Simulation summary

crystal & space group & case & functional & remark & surface energy [J/m²] \\
\hline
tetragonal Cr3 V5 & P4/mmm & (1 1 0) slab, 4.1 Å film & PBEsol & - & 3.09 \\
tetragonal Al2 Nb1 Ni1 & P4/mmm & (1 1 0) slab, 10.1 Å film & r2SCAN+rVV10 & - & 2.14 \\
hexagonal Cu4 La1 Sc1 & P6/mmm & (10$\bar{1}$0) slab, 11.0 Å film & HSE06 & doubtful: it includes the strain energy of another functional's geometry & 1.27 \\
tetragonal La1 Pt2 Zn2 & I4/mmm & (1 0 0) slab, 6.0 Å film & PBEsol & - & 1.34 \\
SrPt4Ga2 & P42/mnm & (001) surface, 10.0 Å film & PBEsol & - & 1.58 \\
monoclinic Ga4 Se3 Te3 & Cm & (0 1 0) slab, 4.0 Å film & HSE06 & - & 0.23 \\
tetragonal Ag9 Cu1 & P4/mmm & (1 0 1) slab, 11.3 Å film & LDA & doubtful: it includes the strain energy of another functional's geometry & 1.39 \\
alpha-V2O5 & Pmmn & (100) surface, 3.5 Å film & vdW-DF3-opt2 & doubtful: it includes the strain energy of another functional's geometry & 0.52 \\
Co2Ni & I41/amd & (101) surface, 10.3 Å film & PET-OMat-S (machine-learned potential) & - & 2.66 \\
TiTa2Si2 & P4/mbm & (100) surface, 13.2 Å film & HSE06 & doubtful: it includes the strain energy of another functional's geometry & 3.13 \\
tetragonal Pd1 Ta1 & P4/mmm & (1 0 1) slab, 11.5 Å film & PBEsol & - & 2.40 \\
rhombohedral Cu1 Pd2 Sn4 & R$\bar{3}$m & (0001) slab, 9.0 Å film & HSEsol & doubtful: it includes the strain energy of another functional's geometry & 0.95 \\
tetragonal Ge4 Mo1 W1 & P4/mmm & (1 1 0) slab, 7.0 Å film & HSE06 & doubtful: it includes the strain energy of another functional's geometry & 2.04 \\
Sc3CoAl3Sn2 & P-62m & (10-10) surface, 12.0 Å film & PBEsol & - & 1.19 \\
hexagonal Al1 Pt1 Th1 & P$\bar{6}$2m & (10$\bar{1}$0) slab, 6.2 Å film & PET-OMat-S (machine-learned potential) & - & 1.32 \\
AuIn8 & I4/mmm & (100) surface, 14.7 Å film & HISS & doubtful: it includes the strain energy of another functional's geometry & 0.43 \\